Relaxed structures from a DFT study of a neutral C atom on As's site in clean InAs(001)-β2(2×4)

They can include metastable forms and reference structures, such as a clean host or a free molecule. Learned potentials proposed many of the starting structures, and made any amorphous part.

A slab (As87CH24In76, net moment 1 μB), relaxed in r2SCAN+rVV10 with the first 56 atoms held:
188
Lattice="17.2042 0 0 0 17.2042 0 0 0 27.5" pbc="T T F"
H 0.987 0 6
H 3.314 0 6
H 7.615 0 6
H 9.589 0 6
H 11.916 0 6
H 16.217 0 6
H 3.314 4.301 6
H 5.288 4.301 6
H 7.615 4.301 6
H 11.916 4.301 6
H 13.89 4.301 6
H 16.217 4.301 6
H 0.987 8.602 6
H 3.314 8.602 6
H 7.615 8.602 6
H 9.589 8.602 6
H 11.916 8.602 6
H 16.217 8.602 6
H 3.314 12.903 6
H 5.288 12.903 6
H 7.615 12.903 6
H 11.916 12.903 6
H 13.89 12.903 6
H 16.217 12.903 6
As 2.15 0 6.994
As 6.452 0 6.994
As 10.753 0 6.994
As 15.054 0 6.994
As 2.15 4.301 6.994
As 6.452 4.301 6.994
As 10.753 4.301 6.994
As 15.054 4.301 6.994
As 2.15 8.602 6.994
As 6.452 8.602 6.994
As 10.753 8.602 6.994
As 15.054 8.602 6.994
As 2.15 12.903 6.994
As 6.452 12.903 6.994
As 10.753 12.903 6.994
As 15.054 12.903 6.994
In 2.15 2.15 8.514
In 6.452 2.15 8.514
In 10.753 2.15 8.514
In 15.054 2.15 8.514
In 2.15 6.452 8.514
In 6.452 6.452 8.514
In 10.753 6.452 8.514
In 15.054 6.452 8.514
In 2.15 10.753 8.514
In 6.452 10.753 8.514
In 10.753 10.753 8.514
In 15.054 10.753 8.514
In 2.15 15.054 8.514
In 6.452 15.054 8.514
In 10.753 15.054 8.514
In 15.054 15.054 8.514
As 4.317 2.099 10.049
As 12.927 2.095 10.042
As 0.021 2.168 10.045
As 8.631 2.177 10.048
As 0.022 6.43 10.031
As 8.621 6.42 10.022
As 4.324 6.506 10.023
As 12.926 6.512 10.027
As 12.93 10.698 10.043
As 0.021 10.767 10.047
As 8.631 10.78 10.047
As 0.021 15.033 10.034
As 8.621 15.02 10.023
As 4.325 15.102 10.025
As 12.927 15.11 10.028
As 4.318 10.706 10.05
In 4.351 4.319 11.488
In 12.957 4.311 11.474
In 8.675 8.585 11.535
In 4.36 12.919 11.501
In 12.977 12.911 11.481
In 8.674 17.184 11.533
In 0.12 4.306 11.565
In 8.739 4.317 11.58
In 0.044 8.588 11.567
In 4.424 8.589 11.625
In 13.043 8.597 11.637
In 0.126 12.907 11.567
In 8.741 12.916 11.582
In 0.047 17.198 11.565
In 4.424 17.185 11.624
In 13.04 17.196 11.633
As 6.519 4.295 12.993
As 15.118 4.33 12.997
As 6.53 12.896 13.009
As 15.133 12.931 13.006
As 2.247 4.353 13.072
As 10.883 4.354 13.072
As 2.221 8.567 13.091
As 6.573 8.595 13.131
As 10.83 8.565 13.081
As 10.89 12.945 13.069
As 2.253 12.95 13.08
As 2.222 17.144 13.092
As 10.83 17.142 13.08
As 6.572 17.198 13.131
As 15.16 8.552 13.191
As 15.158 17.198 13.188
In 2.289 2.162 14.494
In 10.8 2.155 14.488
In 2.294 10.774 14.529
In 10.803 10.77 14.517
In 6.544 2.199 14.58
In 15.109 2.249 14.585
In 6.546 6.389 14.576
In 6.556 10.792 14.591
In 15.145 10.815 14.562
In 6.555 14.999 14.583
In 15.101 6.341 14.691
In 2.151 6.443 14.686
In 10.93 6.452 14.687
In 2.164 15.025 14.711
In 10.926 15.022 14.693
In 15.148 14.985 14.657
As 0.146 2.218 15.98
As 12.898 2.266 16.03
As 0.148 10.827 15.999
As 12.943 10.817 15.993
As 4.384 2.207 16.072
As 8.703 2.243 16.066
As 8.704 6.34 16.086
As 4.38 6.379 16.085
As 4.406 10.828 16.095
As 8.706 10.828 16.097
As 4.4 14.96 16.108
As 8.708 14.957 16.11
As 0.008 6.436 16.289
As 13.028 6.375 16.336
As 0.017 15.004 16.305
As 13.071 14.989 16.285
In 8.745 0.012 17.433
In 8.759 8.577 17.441
In 13.171 0.128 17.523
In 4.375 8.601 17.466
In 4.372 17.194 17.464
In 17.058 0.149 17.56
In 13.257 8.747 17.56
In 17.001 8.771 17.586
In 0.044 4.187 17.724
In 4.476 4.29 17.704
In 8.784 4.285 17.771
In 13.163 12.744 17.781
In 17.123 12.752 17.784
In 4.5 12.89 17.768
In 8.661 12.888 17.77
In 12.48 4.184 17.876
As 6.562 0.012 18.858
As 10.949 0.13 18.915
As 14.961 3.292 18.894
As 10.985 8.472 18.89
As 2.129 8.619 18.911
As 6.569 8.585 18.856
As 2.137 17.197 18.932
C 10.623 4.273 19.124
As 15.103 0.903 19.202
As 2.283 4.279 19.297
As 6.574 4.282 19.341
As 15.127 9.474 19.307
As 2.271 12.877 19.281
As 10.859 12.872 19.315
As 15.145 11.966 19.388
As 6.588 12.882 19.46
In 10.252 6.226 20.132
In 10.22 2.357 20.179
In 2.947 1.968 20.423
In 2.924 6.623 20.384
In 10.251 10.48 20.395
In 2.951 10.583 20.42
In 2.937 15.185 20.397
In 10.252 15.271 20.374
In 6.579 6.655 20.649
In 6.575 1.919 20.673
In 6.628 10.431 20.724
In 6.623 15.339 20.699
As 8.763 7.124 22.119
As 8.749 1.426 22.154
As 4.525 1.222 22.319
As 4.517 7.33 22.289
As 8.714 9.609 22.282
As 4.525 9.811 22.319
As 4.518 15.945 22.297
As 8.712 16.14 22.263

A slab (As87CH24In76, net moment 1 μB), relaxed in r2SCAN+rVV10 with the first 56 atoms held:
188
Lattice="17.2042 0 0 0 17.2042 0 0 0 27.5" pbc="T T F"
H 0.987 0 6
H 3.314 0 6
H 7.615 0 6
H 9.589 0 6
H 11.916 0 6
H 16.217 0 6
H 3.314 4.301 6
H 5.288 4.301 6
H 7.615 4.301 6
H 11.916 4.301 6
H 13.89 4.301 6
H 16.217 4.301 6
H 0.987 8.602 6
H 3.314 8.602 6
H 7.615 8.602 6
H 9.589 8.602 6
H 11.916 8.602 6
H 16.217 8.602 6
H 3.314 12.903 6
H 5.288 12.903 6
H 7.615 12.903 6
H 11.916 12.903 6
H 13.89 12.903 6
H 16.217 12.903 6
As 2.15 0 6.994
As 6.452 0 6.994
As 10.753 0 6.994
As 15.054 0 6.994
As 2.15 4.301 6.994
As 6.452 4.301 6.994
As 10.753 4.301 6.994
As 15.054 4.301 6.994
As 2.15 8.602 6.994
As 6.452 8.602 6.994
As 10.753 8.602 6.994
As 15.054 8.602 6.994
As 2.15 12.903 6.994
As 6.452 12.903 6.994
As 10.753 12.903 6.994
As 15.054 12.903 6.994
In 2.15 2.15 8.514
In 6.452 2.15 8.514
In 10.753 2.15 8.514
In 15.054 2.15 8.514
In 2.15 6.452 8.514
In 6.452 6.452 8.514
In 10.753 6.452 8.514
In 15.054 6.452 8.514
In 2.15 10.753 8.514
In 6.452 10.753 8.514
In 10.753 10.753 8.514
In 15.054 10.753 8.514
In 2.15 15.054 8.514
In 6.452 15.054 8.514
In 10.753 15.054 8.514
In 15.054 15.054 8.514
As 12.927 2.094 10.046
As 0.022 2.168 10.046
As 0.023 6.422 10.028
As 8.62 6.413 10.023
As 4.326 6.498 10.022
As 12.924 6.506 10.028
As 4.318 10.705 10.049
As 12.926 10.698 10.043
As 0.022 10.773 10.043
As 0.023 15.03 10.028
As 8.62 15.027 10.022
As 4.326 15.111 10.022
As 12.924 15.114 10.027
As 4.317 2.105 10.054
As 8.632 2.179 10.055
As 8.631 10.78 10.05
In 4.351 4.32 11.504
In 12.971 4.308 11.483
In 0.059 8.589 11.548
In 8.672 8.578 11.53
In 4.359 12.926 11.489
In 12.97 12.914 11.477
In 8.681 17.186 11.543
In 0.121 4.304 11.573
In 8.742 4.316 11.593
In 4.423 8.582 11.616
In 13.034 8.593 11.631
In 0.121 12.91 11.568
In 8.732 12.923 11.578
In 0.056 17.191 11.557
In 4.415 17.19 11.628
In 13.038 17.195 11.639
As 6.523 4.306 13.014
As 15.124 4.326 13.011
As 6.522 12.894 13.009
As 15.124 12.935 13.002
As 2.246 4.354 13.088
As 10.891 4.352 13.088
As 2.228 8.546 13.082
As 10.82 8.545 13.082
As 6.569 8.601 13.126
As 2.257 12.967 13.065
As 10.88 12.965 13.064
As 10.832 17.148 13.103
As 2.218 17.15 13.103
As 6.568 17.202 13.127
As 15.17 8.567 13.152
As 15.17 17.162 13.169
In 2.276 2.165 14.518
In 10.802 2.163 14.518
In 2.302 10.774 14.478
In 10.775 10.772 14.477
In 15.138 10.813 14.542
In 6.538 2.196 14.583
In 15.139 2.205 14.556
In 6.539 6.412 14.589
In 6.537 10.791 14.594
In 6.539 15.002 14.575
In 2.138 6.44 14.711
In 10.941 6.438 14.711
In 15.141 6.381 14.66
In 2.135 15.028 14.718
In 10.945 15.026 14.718
In 15.141 14.97 14.676
As 0.168 10.82 15.932
As 12.908 10.796 15.934
As 0.137 2.211 15.998
As 12.939 2.188 16.001
As 4.387 2.221 16.088
As 8.69 2.233 16.086
As 4.377 6.383 16.109
As 8.702 6.372 16.107
As 4.381 10.825 16.09
As 8.696 10.837 16.088
As 4.384 14.977 16.101
As 8.696 14.966 16.099
As 0 6.423 16.315
As 13.079 6.426 16.316
As 0.002 14.977 16.331
As 13.077 14.979 16.332
In 4.358 0.001 17.47
In 8.723 0.001 17.454
In 4.327 8.611 17.48
In 8.754 8.611 17.465
In 13.292 0.129 17.582
In 16.996 0.138 17.567
In 13.315 8.78 17.568
In 16.974 8.789 17.553
In 4.45 4.296 17.74
In 8.635 4.296 17.75
In 4.451 12.901 17.743
In 13.182 4.147 17.751
In 17.104 4.154 17.762
In 13.17 12.675 17.775
In 17.115 12.682 17.787
In 8.634 12.901 17.753
C 15.145 9.634 18.416
As 2.113 0.015 18.91
As 6.545 0.004 18.884
As 10.962 0.014 18.905
As 2.064 8.632 18.938
As 6.544 8.61 18.87
As 11.011 8.63 18.933
As 15.142 11.38 19.168
As 15.149 0.872 19.319
As 2.236 4.285 19.269
As 10.852 4.284 19.272
As 2.243 12.891 19.286
As 10.845 12.891 19.29
As 15.14 3.366 19.381
As 6.54 4.288 19.418
As 6.54 12.892 19.426
In 2.901 1.992 20.413
In 10.182 1.99 20.413
In 2.868 6.605 20.38
In 10.214 6.604 20.381
In 2.901 10.601 20.431
In 10.182 10.599 20.43
In 2.891 15.216 20.385
In 10.192 15.216 20.385
In 6.543 1.886 20.721
In 6.543 6.704 20.685
In 6.543 10.483 20.717
In 6.543 15.307 20.703
As 4.461 1.231 22.327
As 8.624 1.229 22.329
As 4.453 7.338 22.289
As 8.631 7.338 22.291
As 4.466 9.818 22.328
As 8.619 9.818 22.33
As 4.455 15.953 22.307
As 8.629 15.952 22.31

A slab (As87CH24In76, net moment 1 μB), relaxed in r2SCAN+rVV10 with the first 56 atoms held:
188
Lattice="17.2042 0 0 0 17.2042 0 0 0 27.5" pbc="T T F"
H 0.987 0 6
H 3.314 0 6
H 7.615 0 6
H 9.589 0 6
H 11.916 0 6
H 16.217 0 6
H 3.314 4.301 6
H 5.288 4.301 6
H 7.615 4.301 6
H 11.916 4.301 6
H 13.89 4.301 6
H 16.217 4.301 6
H 0.987 8.602 6
H 3.314 8.602 6
H 7.615 8.602 6
H 9.589 8.602 6
H 11.916 8.602 6
H 16.217 8.602 6
H 3.314 12.903 6
H 5.288 12.903 6
H 7.615 12.903 6
H 11.916 12.903 6
H 13.89 12.903 6
H 16.217 12.903 6
As 2.15 0 6.994
As 6.452 0 6.994
As 10.753 0 6.994
As 15.054 0 6.994
As 2.15 4.301 6.994
As 6.452 4.301 6.994
As 10.753 4.301 6.994
As 15.054 4.301 6.994
As 2.15 8.602 6.994
As 6.452 8.602 6.994
As 10.753 8.602 6.994
As 15.054 8.602 6.994
As 2.15 12.903 6.994
As 6.452 12.903 6.994
As 10.753 12.903 6.994
As 15.054 12.903 6.994
In 2.15 2.15 8.514
In 6.452 2.15 8.514
In 10.753 2.15 8.514
In 15.054 2.15 8.514
In 2.15 6.452 8.514
In 6.452 6.452 8.514
In 10.753 6.452 8.514
In 15.054 6.452 8.514
In 2.15 10.753 8.514
In 6.452 10.753 8.514
In 10.753 10.753 8.514
In 15.054 10.753 8.514
In 2.15 15.054 8.514
In 6.452 15.054 8.514
In 10.753 15.054 8.514
In 15.054 15.054 8.514
As 4.318 2.102 10.049
As 12.926 2.098 10.043
As 0.022 2.172 10.043
As 0.023 6.428 10.028
As 8.62 6.423 10.023
As 4.326 6.507 10.022
As 12.924 6.512 10.027
As 12.927 10.702 10.046
As 0.022 10.776 10.046
As 0.023 15.024 10.027
As 8.621 15.015 10.023
As 4.326 15.1 10.023
As 12.924 15.108 10.026
As 8.631 2.176 10.051
As 4.317 10.703 10.053
As 8.633 10.777 10.055
In 4.357 4.323 11.49
In 12.971 4.313 11.479
In 8.68 8.581 11.546
In 4.349 12.919 11.502
In 12.972 12.914 11.488
In 0.06 17.191 11.545
In 8.672 17.18 11.532
In 0.121 4.308 11.569
In 8.735 4.319 11.579
In 0.059 8.593 11.552
In 4.415 8.585 11.63
In 13.034 8.597 11.634
In 0.119 12.909 11.577
In 8.744 12.916 11.59
In 4.423 17.184 11.617
In 13.033 17.195 11.628
As 6.522 4.292 13.005
As 15.124 4.336 13.004
As 6.523 12.895 13.006
As 15.124 12.945 13.018
As 2.255 4.358 13.069
As 10.882 4.356 13.069
As 2.217 8.548 13.104
As 10.832 8.546 13.104
As 6.568 8.59 13.132
As 2.245 12.957 13.089
As 10.892 12.955 13.089
As 2.226 17.145 13.083
As 10.823 17.143 13.083
As 6.568 17.199 13.127
As 15.17 17.169 13.146
As 15.17 8.579 13.157
In 2.299 2.163 14.483
In 10.778 2.162 14.484
In 15.138 2.206 14.537
In 2.276 10.768 14.519
In 10.801 10.766 14.519
In 6.537 2.19 14.589
In 6.538 6.39 14.584
In 6.537 10.79 14.584
In 15.139 10.82 14.556
In 6.538 15 14.576
In 2.136 6.424 14.714
In 10.943 6.422 14.714
In 15.141 6.39 14.656
In 2.136 15.041 14.717
In 10.943 15.039 14.717
In 15.14 14.999 14.675
As 0.162 2.234 15.936
As 12.915 2.21 15.939
As 0.137 10.833 15.998
As 12.939 10.811 16
As 4.383 2.21 16.087
As 8.693 2.222 16.085
As 4.379 6.365 16.105
As 8.7 6.354 16.103
As 4.387 10.816 16.089
As 8.69 10.827 16.087
As 4.383 14.97 16.101
As 8.695 14.959 16.099
As 13.084 6.408 16.317
As 17.2 6.406 16.316
As 0 15.051 16.33
As 13.078 15.053 16.331
In 4.354 8.595 17.471
In 8.727 8.595 17.455
In 4.352 17.195 17.473
In 8.727 17.195 17.458
In 13.287 0.218 17.6
In 17.003 0.226 17.583
In 13.294 8.755 17.582
In 16.994 8.763 17.567
In 13.246 4.12 17.741
In 4.425 4.282 17.743
In 4.452 12.89 17.741
In 17.039 4.128 17.752
In 8.659 4.282 17.752
In 13.181 12.768 17.754
In 17.105 12.775 17.766
In 8.631 12.89 17.751
C 15.142 3.258 18.484
As 2.108 -0.001 18.922
As 10.966 -0.001 18.917
As 2.107 8.607 18.908
As 6.545 8.597 18.879
As 10.968 8.606 18.903
As 6.544 17.202 18.882
As 15.148 1.451 19.13
As 2.186 4.265 19.274
As 10.901 4.264 19.276
As 15.149 9.492 19.322
As 2.241 12.878 19.273
As 10.846 12.878 19.276
As 6.539 4.277 19.411
As 15.14 11.987 19.383
As 6.539 12.882 19.425
In 2.894 1.981 20.419
In 10.188 1.98 20.419
In 2.866 6.588 20.374
In 10.216 6.588 20.374
In 2.9 10.58 20.412
In 10.182 10.579 20.412
In 2.89 15.191 20.387
In 10.192 15.191 20.387
In 6.543 1.879 20.72
In 6.543 6.688 20.69
In 6.543 10.473 20.72
In 6.542 15.298 20.699
As 4.461 1.22 22.327
As 8.623 1.219 22.329
As 4.448 7.325 22.288
As 8.636 7.324 22.29
As 4.459 9.806 22.322
As 8.626 9.806 22.323
As 4.456 15.943 22.304
As 8.628 15.942 22.307

A slab (As87CH24In76, net moment 1 μB), relaxed in r2SCAN+rVV10 with the first 56 atoms held:
188
Lattice="17.2042 0 0 0 17.2042 0 0 0 27.5" pbc="T T F"
H 0.987 0 6
H 3.314 0 6
H 7.615 0 6
H 9.589 0 6
H 11.916 0 6
H 16.217 0 6
H 3.314 4.301 6
H 5.288 4.301 6
H 7.615 4.301 6
H 11.916 4.301 6
H 13.89 4.301 6
H 16.217 4.301 6
H 0.987 8.602 6
H 3.314 8.602 6
H 7.615 8.602 6
H 9.589 8.602 6
H 11.916 8.602 6
H 16.217 8.602 6
H 3.314 12.903 6
H 5.288 12.903 6
H 7.615 12.903 6
H 11.916 12.903 6
H 13.89 12.903 6
H 16.217 12.903 6
As 2.15 0 6.994
As 6.452 0 6.994
As 10.753 0 6.994
As 15.054 0 6.994
As 2.15 4.301 6.994
As 6.452 4.301 6.994
As 10.753 4.301 6.994
As 15.054 4.301 6.994
As 2.15 8.602 6.994
As 6.452 8.602 6.994
As 10.753 8.602 6.994
As 15.054 8.602 6.994
As 2.15 12.903 6.994
As 6.452 12.903 6.994
As 10.753 12.903 6.994
As 15.054 12.903 6.994
In 2.15 2.15 8.514
In 6.452 2.15 8.514
In 10.753 2.15 8.514
In 15.054 2.15 8.514
In 2.15 6.452 8.514
In 6.452 6.452 8.514
In 10.753 6.452 8.514
In 15.054 6.452 8.514
In 2.15 10.753 8.514
In 6.452 10.753 8.514
In 10.753 10.753 8.514
In 15.054 10.753 8.514
In 2.15 15.054 8.514
In 6.452 15.054 8.514
In 10.753 15.054 8.514
In 15.054 15.054 8.514
As 12.921 2.122 10.046
As 0.02 2.172 10.034
As 8.629 2.176 10.037
As 0.021 6.44 10.019
As 8.62 6.429 10.018
As 4.325 6.502 10.018
As 12.922 6.508 10.022
As 12.92 10.679 10.045
As 0.019 10.767 10.033
As 8.629 10.77 10.038
As 0.02 15.038 10.02
As 8.62 15.026 10.014
As 4.323 15.102 10.016
As 12.924 15.105 10.021
As 4.322 2.133 10.055
As 4.321 10.683 10.053
In 4.381 4.347 11.535
In 12.926 4.334 11.515
In 4.343 12.91 11.484
In 12.953 12.899 11.473
In 8.668 17.188 11.53
In 13.021 0.001 11.616
In 0.101 4.314 11.558
In 8.717 4.312 11.58
In 0.047 8.595 11.559
In 8.665 8.59 11.556
In 0.099 12.907 11.556
In 8.721 12.912 11.568
In 0.048 17.2 11.551
In 4.405 17.199 11.604
In 4.439 8.563 11.652
In 12.979 8.574 11.664
As 15.108 4.338 12.99
As 6.546 4.372 13.048
As 6.51 12.892 12.984
As 15.109 12.93 12.989
As 6.554 0.001 13.098
As 2.235 4.357 13.055
As 10.836 4.407 13.104
As 10.783 8.492 13.136
As 2.216 8.558 13.082
As 15.146 8.576 13.141
As 2.231 12.95 13.052
As 10.868 12.935 13.058
As 2.212 17.163 13.076
As 10.821 17.155 13.07
As 15.154 17.182 13.137
As 6.584 8.538 13.163
In 2.273 2.176 14.5
In 6.546 2.211 14.538
In 10.761 2.18 14.472
In 15.117 2.22 14.54
In 10.751 10.744 14.496
In 2.272 10.772 14.509
In 15.113 10.814 14.547
In 6.528 15.003 14.544
In 15.073 6.39 14.648
In 6.548 10.777 14.551
In 15.127 14.988 14.634
In 2.179 6.435 14.692
In 2.133 15.035 14.676
In 10.917 15.027 14.672
In 6.871 6.402 14.763
In 10.572 6.411 14.876
As 0.125 2.231 15.961
As 4.39 2.241 16.043
As 12.909 2.224 15.952
As 4.472 6.383 16.011
C 8.683 6.397 16.048
As 0.122 10.826 15.967
As 12.907 10.795 15.963
As 8.676 2.314 16.05
As 8.667 10.724 16.085
As 4.389 10.814 16.054
As 4.372 14.979 16.059
As 8.681 14.968 16.059
As 12.956 6.42 16.229
As 17.193 6.418 16.252
As 13.056 15.02 16.264
As 17.2 15.019 16.271
In 8.679 8.287 17.207
In 4.342 0.016 17.41
In 8.713 0.045 17.378
In 8.627 4.639 17.423
In 4.356 8.575 17.43
In 13.264 0.165 17.525
In 16.993 0.165 17.538
In 13.244 8.724 17.548
In 16.983 8.753 17.539
In 13.14 4.19 17.712
In 17.101 4.175 17.731
In 4.457 4.341 17.684
In 13.156 12.748 17.717
In 17.093 12.763 17.743
In 4.445 12.896 17.696
In 8.622 12.856 17.681
As 6.537 0.008 18.802
As 10.943 0.026 18.83
As 6.581 8.587 18.772
As 10.873 8.577 18.753
As 2.107 0.022 18.865
As 2.103 8.613 18.86
As 10.764 4.343 19.096
As 2.238 4.305 19.211
As 2.234 12.9 19.231
As 10.827 12.887 19.214
As 15.123 0.899 19.262
As 15.114 3.385 19.319
As 6.609 4.343 19.257
As 15.116 9.479 19.271
As 15.118 11.971 19.347
As 6.539 12.9 19.364
In 2.901 2.015 20.346
In 10.135 2.055 20.256
In 2.881 6.612 20.34
In 10.202 6.61 20.318
In 2.907 10.595 20.348
In 10.141 10.553 20.277
In 2.894 15.221 20.336
In 10.19 15.22 20.312
In 6.562 1.945 20.581
In 6.538 6.701 20.606
In 6.577 10.47 20.617
In 6.558 15.326 20.634
As 4.499 1.272 22.228
As 8.629 1.282 22.208
As 8.622 7.341 22.232
As 4.471 7.35 22.237
As 4.497 9.829 22.231
As 8.641 9.819 22.248
As 4.476 15.994 22.233
As 8.639 16.005 22.229

A slab (As87CH24In76, net moment 1 μB), relaxed in r2SCAN+rVV10 with the first 56 atoms held:
188
Lattice="17.2042 0 0 0 17.2042 0 0 0 27.5" pbc="T T F"
H 0.987 0 6
H 3.314 0 6
H 7.615 0 6
H 9.589 0 6
H 11.916 0 6
H 16.217 0 6
H 3.314 4.301 6
H 5.288 4.301 6
H 7.615 4.301 6
H 11.916 4.301 6
H 13.89 4.301 6
H 16.217 4.301 6
H 0.987 8.602 6
H 3.314 8.602 6
H 7.615 8.602 6
H 9.589 8.602 6
H 11.916 8.602 6
H 16.217 8.602 6
H 3.314 12.903 6
H 5.288 12.903 6
H 7.615 12.903 6
H 11.916 12.903 6
H 13.89 12.903 6
H 16.217 12.903 6
As 2.15 0 6.994
As 6.452 0 6.994
As 10.753 0 6.994
As 15.054 0 6.994
As 2.15 4.301 6.994
As 6.452 4.301 6.994
As 10.753 4.301 6.994
As 15.054 4.301 6.994
As 2.15 8.602 6.994
As 6.452 8.602 6.994
As 10.753 8.602 6.994
As 15.054 8.602 6.994
As 2.15 12.903 6.994
As 6.452 12.903 6.994
As 10.753 12.903 6.994
As 15.054 12.903 6.994
In 2.15 2.15 8.514
In 6.452 2.15 8.514
In 10.753 2.15 8.514
In 15.054 2.15 8.514
In 2.15 6.452 8.514
In 6.452 6.452 8.514
In 10.753 6.452 8.514
In 15.054 6.452 8.514
In 2.15 10.753 8.514
In 6.452 10.753 8.514
In 10.753 10.753 8.514
In 15.054 10.753 8.514
In 2.15 15.054 8.514
In 6.452 15.054 8.514
In 10.753 15.054 8.514
In 15.054 15.054 8.514
As 4.317 2.104 10.043
As 12.928 2.099 10.041
As 0.021 2.171 10.04
As 8.631 2.183 10.043
As 0.022 6.427 10.027
As 8.623 6.427 10.021
As 4.329 6.521 10.031
As 12.919 6.531 10.039
As 4.318 10.702 10.047
As 12.925 10.695 10.042
As 0.022 10.769 10.039
As 8.632 10.778 10.049
As 0.022 15.026 10.027
As 8.622 15.017 10.02
As 4.33 15.081 10.032
As 12.92 15.087 10.039
In 4.355 4.325 11.481
In 12.966 4.32 11.471
In 0.06 8.593 11.548
In 8.676 8.582 11.549
In 4.395 12.895 11.52
In 12.925 12.884 11.509
In 0.057 17.192 11.543
In 8.674 17.187 11.518
In 0.121 4.307 11.565
In 8.742 4.321 11.573
In 4.457 8.605 11.643
In 0.13 12.902 11.561
In 8.738 12.92 11.587
In 4.423 17.182 11.603
In 13.039 17.19 11.62
In 12.988 8.619 11.668
As 6.523 4.302 12.985
As 15.123 4.331 12.996
As 6.554 12.829 13.047
As 15.12 12.928 12.986
As 2.251 4.348 13.066
As 10.887 4.357 13.07
As 2.231 8.544 13.079
As 10.791 8.627 13.15
As 10.852 12.877 13.126
As 2.26 12.951 13.064
As 2.225 17.162 13.074
As 6.568 17.199 13.105
As 10.827 17.167 13.067
As 15.162 8.57 13.15
As 6.595 8.652 13.166
As 15.171 17.17 13.153
In 2.285 2.166 14.501
In 10.796 2.17 14.495
In 15.141 2.213 14.54
In 6.565 6.413 14.542
In 2.348 10.762 14.485
In 15.093 10.816 14.53
In 6.562 14.987 14.529
In 6.542 2.195 14.551
In 15.13 6.383 14.648
In 10.884 15.03 14.637
In 15.133 14.969 14.637
In 2.17 6.426 14.691
In 10.887 6.453 14.676
In 10.446 10.781 14.717
In 2.177 15.042 14.671
In 6.84 10.794 14.757
As 0.155 10.799 15.927
As 12.831 10.777 15.908
As 0.143 2.219 15.979
As 12.94 2.203 15.972
As 4.484 10.808 16.027
C 8.658 10.798 16.027
As 4.395 2.217 16.061
As 8.687 2.23 16.058
As 4.405 6.377 16.079
As 8.681 6.467 16.108
As 8.688 14.888 16.075
As 4.404 14.961 16.068
As 13.043 15.036 16.248
As 0.014 6.384 16.277
As 13.051 6.405 16.272
As 0.021 15.036 16.263
In 8.67 8.914 17.188
In 4.387 8.614 17.442
In 8.607 12.549 17.404
In 4.367 17.192 17.422
In 8.72 17.163 17.388
In 17.091 8.732 17.516
In 13.179 8.75 17.529
In 13.289 0.151 17.554
In 17.003 0.164 17.563
In 12.922 12.756 17.632
In 13.171 4.15 17.734
In 4.467 4.294 17.707
In 8.634 4.333 17.692
In 0.157 12.775 17.665
In 4.5 12.86 17.688
In 17.116 4.143 17.764
As 6.554 -0.001 18.83
As 10.955 0.009 18.841
As 6.602 8.616 18.798
As 10.851 8.638 18.771
As 2.127 0.012 18.878
As 2.146 8.592 18.902
As 15.139 11.868 18.907
As 10.705 12.832 19.144
As 10.839 4.281 19.231
As 15.144 9.483 19.176
As 15.141 0.876 19.304
As 2.261 4.265 19.254
As 6.63 12.836 19.284
As 2.317 12.869 19.278
As 15.134 3.369 19.365
As 6.557 4.276 19.384
In 10.159 15.178 20.25
In 10.166 6.622 20.273
In 2.913 15.221 20.346
In 2.936 1.972 20.395
In 10.186 1.977 20.368
In 2.925 6.572 20.361
In 2.936 10.556 20.407
In 10.176 10.561 20.374
In 6.598 6.708 20.618
In 6.555 10.482 20.645
In 6.581 15.247 20.583
In 6.576 1.864 20.68
As 4.522 7.333 22.245
As 4.518 15.9 22.243
As 8.648 15.895 22.219
As 4.505 1.178 22.29
As 8.649 1.171 22.283
As 8.666 7.34 22.254
As 4.51 9.814 22.302
As 8.623 9.819 22.292
